Computed values

With WC, we obtain for Al2SeSTe (Cc) an onset of strong absorption (10 per μm) of 2.759 eV, a reflectance at 589 nm of 24.49 %, a refractive index at 589 nm of 2.959, an extinction coefficient at 589 nm of 0.000, a refractive index at 193 nm of 1.940 and an extinction coefficient at 193 nm of 2.119. Calculations on FeSi-type OsSi (P213) with PBEsol yield an onset of strong absorption (10 per μm) of 0.938 eV, a reflectance at 589 nm of 46.83 %, a refractive index at 589 nm of 4.473 and an extinction coefficient at 193 nm of 2.475. With r2SCAN, we obtain for SiO2 (silica) (Ibam) an onset of strong absorption (10 per μm) of 8.479 eV, a reflectance at 589 nm of 4.410 %, a refractive index at 589 nm of 1.532, an extinction coefficient at 589 nm of 0.000, a refractive index at 193 nm of 1.659 and an extinction coefficient at 193 nm of 0.000. Experiment gives SiO2 (quartz, P3121) a refractive index of 1.55 (visible range). With rMS-RPBEl, we obtain for SbAsSSe2 (Cm) an onset of strong absorption (10 per μm) of 1.310 eV, a reflectance at 589 nm of 52.92 %, a refractive index at 589 nm of 4.986, an extinction coefficient at 589 nm of 2.556, a refractive index at 193 nm of 1.042 and an extinction coefficient at 193 nm of 1.678. With r2SCAN, we obtain for Zn2SnSeS3 (Cm) an onset of strong absorption (10 per μm) of 2.783 eV, a reflectance at 589 nm of 22.12 %, a refractive index at 589 nm of 2.765, an extinction coefficient at 589 nm of 0.162, a refractive index at 193 nm of 2.291 and an extinction coefficient at 193 nm of 1.690. With HSE06, we obtain for Ag2CuVTe4 (P-42m) an onset of strong absorption (10 per μm) of 2.035 eV, a reflectance at 589 nm of 39.36 %, a refractive index at 589 nm of 4.215, an extinction coefficient at 589 nm of 0.780, a refractive index at 193 nm of 2.170 and an extinction coefficient at 193 nm of 1.383. Calculations on Mo3Si4Ge2 (C2) with HSE03 yield an onset of strong absorption (10 per μm) of 1.385 eV, a reflectance at 589 nm of 55.91 %, a refractive index at 589 nm of 5.766, an extinction coefficient at 589 nm of 2.557, a refractive index at 193 nm of 2.745 and an extinction coefficient at 193 nm of 3.692. With MN12-SX, we obtain for ZnCd4Se2S3 (C2) an onset of strong absorption (10 per μm) of 3.305 eV, a reflectance at 589 nm of 20.08 %, a refractive index at 589 nm of 2.590, an extinction coefficient at 589 nm of 0.274, a refractive index at 193 nm of 2.511 and an extinction coefficient at 193 nm of 1.834. With r2SCAN, we obtain for CaCuPtO4 (Imma) an onset of strong absorption (10 per μm) of 2.145 eV, a reflectance at 589 nm of 23.11 %, a refractive index at 589 nm of 2.788, an extinction coefficient at 589 nm of 0.393, a refractive index at 193 nm of 2.164 and an extinction coefficient at 193 nm of 1.399. Calculations on Sr4SnPbS6 (C2) with B3PW91 yield an onset of strong absorption (10 per μm) of 3.391 eV, a reflectance at 589 nm of 20.03 %, a refractive index at 589 nm of 2.620, an extinction coefficient at 589 nm of 0.000, a refractive index at 193 nm of 1.704 and an extinction coefficient at 193 nm of 1.731. Calculations on CaAg2SiS4 (I222) with SCAN+rVV10 yield an onset of strong absorption (10 per μm) of 2.856 eV, a reflectance at 589 nm of 22.06 %, a refractive index at 589 nm of 2.771, an extinction coefficient at 589 nm of 0.035, a refractive index at 193 nm of 2.220 and an extinction coefficient at 193 nm of 1.666. With HSE06, we obtain for CsTlCu2Ti2Se6 (Pm) an onset of strong absorption (10 per μm) of 1.795 eV, a reflectance at 589 nm of 35.37 %, a refractive index at 589 nm of 3.624, an extinction coefficient at 589 nm of 1.023, a refractive index at 193 nm of 1.870 and an extinction coefficient at 193 nm of 1.528. With TASK, we obtain for HfSn2GeO8 (Immm) an onset of strong absorption (10 per μm) of 5.526 eV, a reflectance at 589 nm of 9.553 %, a refractive index at 589 nm of 1.895, an extinction coefficient at 589 nm of 0.000, a refractive index at 193 nm of 2.229 and an extinction coefficient at 193 nm of 0.383. Calculations on Fe2Si7GeAs3P5 (P1) with r2SCAN+rVV10 yield an onset of strong absorption (10 per μm) of 2.014 eV, a reflectance at 589 nm of 45.56 %, a refractive index at 589 nm of 5.064, an extinction coefficient at 589 nm of 0.659, a refractive index at 193 nm of 1.563 and an extinction coefficient at 193 nm of 3.123. With evGW@r2SCAN, we obtain for TeSeO4 (Pmc21) an onset of strong absorption (10 per μm) of 5.981 eV, a reflectance at 589 nm of 11.46 %, a refractive index at 589 nm of 2.023, an extinction coefficient at 589 nm of 0.000, a refractive index at 193 nm of 3.085 and an extinction coefficient at 193 nm of 0.787. Calculations on HgSiO3 (R-3c) with HSE06 yield an onset of strong absorption (10 per μm) of 4.693 eV, a reflectance at 589 nm of 11.54 %, a refractive index at 589 nm of 2.029, an extinction coefficient at 589 nm of 0.000, a refractive index at 193 nm of 2.233 and an extinction coefficient at 193 nm of 0.476. With M06-HF, we obtain for Fe2Si8As3P5 (P1) an onset of strong absorption (10 per μm) of 6.223 eV, a reflectance at 589 nm of 23.45 %, a refractive index at 589 nm of 2.878, an extinction coefficient at 589 nm of 0.000, a refractive index at 193 nm of 4.512 and an extinction coefficient at 193 nm of 0.326. With PBEsol, we obtain for Sn3O4 (tritin tetroxide) (Pbam) an onset of strong absorption (10 per μm) of 2.351 eV, a reflectance at 589 nm of 25.08 %, a refractive index at 589 nm of 2.976, an extinction coefficient at 589 nm of 0.282, a refractive index at 193 nm of 1.990 and an extinction coefficient at 193 nm of 1.545. Calculations on K2LiAgTiS4 (P1) with r2SCAN+rVV10 yield an onset of strong absorption (10 per μm) of 2.593 eV, a reflectance at 589 nm of 19.36 %, a refractive index at 589 nm of 2.522, an extinction coefficient at 589 nm of 0.325, a refractive index at 193 nm of 1.755 and an extinction coefficient at 193 nm of 1.247. Calculations on WTe3O12 (R-3) with PBEsol yield an onset of strong absorption (10 per μm) of 2.492 eV, a reflectance at 589 nm of 24.21 %, a refractive index at 589 nm of 2.936, an extinction coefficient at 589 nm of 0.069, a refractive index at 193 nm of 1.717 and an extinction coefficient at 193 nm of 0.681. With HSE06, we obtain for Cd2TiO4 (P4322) an onset of strong absorption (10 per μm) of 4.215 eV, a reflectance at 589 nm of 13.84 %, a refractive index at 589 nm of 2.185, an extinction coefficient at 589 nm of 0.000, a refractive index at 193 nm of 1.944 and an extinction coefficient at 193 nm of 1.084. With TM, we obtain for MgTe (Fm-3m) an onset of strong absorption (10 per μm) of 2.689 eV, a reflectance at 589 nm of 30.23 %, a refractive index at 589 nm of 3.442, an extinction coefficient at 589 nm of 0.002, a refractive index at 193 nm of 1.391 and an extinction coefficient at 193 nm of 2.702. With DD-r2SCANH, we obtain for HfGeO4 (hafnium germanate) (P4/nbm) an onset of strong absorption (10 per μm) of 6.674 eV, a reflectance at 589 nm of 10.67 %, a refractive index at 589 nm of 1.970, an extinction coefficient at 589 nm of 0.000, a refractive index at 193 nm of 2.370 and an extinction coefficient at 193 nm of 0.001. Calculations on GaAl4As2Sb3 (Cm) with M05-2X yield an onset of strong absorption (10 per μm) of 4.342 eV, a reflectance at 589 nm of 22.25 %, a refractive index at 589 nm of 2.786, an extinction coefficient at 589 nm of 0.000, a refractive index at 193 nm of 3.902 and an extinction coefficient at 193 nm of 3.160. Calculations on In2Sb4O8BrCl (I4/mmm) with rMS-RPBEl yield an onset of strong absorption (10 per μm) of 3.102 eV, a reflectance at 589 nm of 20.82 %, a refractive index at 589 nm of 2.675, an extinction coefficient at 589 nm of 0.082, a refractive index at 193 nm of 1.834 and an extinction coefficient at 193 nm of 1.851. Calculations on Mg2Ag4SnGeSe8 (C2) with PBEsol yield an onset of strong absorption (10 per μm) of 1.447 eV, a reflectance at 589 nm of 23.22 %, a refractive index at 589 nm of 2.466, an extinction coefficient at 589 nm of 0.913, a refractive index at 193 nm of 1.891 and an extinction coefficient at 193 nm of 1.938. With TASK, we obtain for SrCaGe4O10 (P1) an onset of strong absorption (10 per μm) of 5.757 eV, a reflectance at 589 nm of 7.866 %, a refractive index at 589 nm of 1.780, an extinction coefficient at 589 nm of 0.000, a refractive index at 193 nm of 2.022 and an extinction coefficient at 193 nm of 0.245. With B3LYP, we obtain for BiSb3SeTe5 (Pm) an onset of strong absorption (10 per μm) of 1.453 eV, a reflectance at 589 nm of 60.94 %, a refractive index at 589 nm of 6.422, an extinction coefficient at 589 nm of 3.267, a refractive index at 193 nm of 0.809 and an extinction coefficient at 193 nm of 1.556. With mBJ, we obtain for ZnTe (zinc telluride) (C222) an onset of strong absorption (10 per μm) of 2.719 eV, a reflectance at 589 nm of 31.73 %, a refractive index at 589 nm of 3.578, an extinction coefficient at 589 nm of 0.068, a refractive index at 193 nm of 1.339 and an extinction coefficient at 193 nm of 2.323. Measurements on ZnTe (cubic, point group -43m, F-43m) find a refractive index of 2.93 (single crystal, at 690 nm). With evGW0@r2SCAN, we obtain for InAlGa3Sb5 (Cm) an onset of strong absorption (10 per μm) of 2.124 eV, a reflectance at 589 nm of 39.31 %, a refractive index at 589 nm of 4.314, a refractive index at 193 nm of 1.003 and an extinction coefficient at 193 nm of 2.606. With MN15-L, we obtain for Ga2Al3P5 (Cm) an onset of strong absorption (10 per μm) of 3.974 eV, a reflectance at 589 nm of 24.52 %, a refractive index at 589 nm of 2.962, an extinction coefficient at 589 nm of 0.000, a refractive index at 193 nm of 1.881 and an extinction coefficient at 193 nm of 3.085. With TASK, we obtain for Cu2HgSiSe2Te2 (Aem2) an onset of strong absorption (10 per μm) of 1.716 eV, a reflectance at 589 nm of 34.21 %, a refractive index at 589 nm of 3.162, an extinction coefficient at 589 nm of 1.379, a refractive index at 193 nm of 2.119 and an extinction coefficient at 193 nm of 1.596.